Task: estimate the LDA result for the SrAgCu (11-20) surface (space group P-6m2) (8.9 Å film).
Answer: work function 3.02 eV

Task: estimate the HSE12s result for the TaPt (1 0 1) surface (space group P4/mmm) (4.6 Å film).
Answer: work function 4.73 eV